Calculated properties

## H2S adsorbed on Ru(0001), with a quarter layer of O in hcp hollows (2×2), coverage 0.99 per nm², intact
RPBE results
shortest S-Ru bond length between adsorbate and surface: 2.45 Å